Calculated properties

Formula  System  Functional  Remark  O 1s BE shift referenced to the O_i defect with charge 0 [eV]  Initial-state contribution to the O 1s core-level shift relative to interstitial O in charge state 0 [eV]  Final-state relaxation contribution to the O 1s BE shift (reference: O interstitial at charge 0) [eV]
germanium-I  oxygen on a lattice site (O_Ge), at the measured lattice, charge -2, atom: O with 2 Ge at 1.82 to 1.83 Å, part of the defect  r2SCAN ΔSCF  such values missed their lab check; one k-point can split like atoms by about 0.3 eV  -0.44  -0.20  -0.24